Computed values

- Al2AsSb (R3m): PET-OMat-S+D3(BJ) (machine-learned potential) cell volume per atom 25.9 Å3/atom
- Hf₄CN(100) surface (Cmmm), thickness t = 15.0 Å: SevenNet-l3i5 (machine-learned potential) E_surf 1.48 J/m²
- RuCoPtNi (P4mm): MACE-MPA-0 (machine-learned potential) bulk modulus K 221 GPa
- Al₆SbAs₅(101̄0) surface (P31m), thickness t = 18.3 Å: PBEsol VBM depth below vacuum 5.15 eV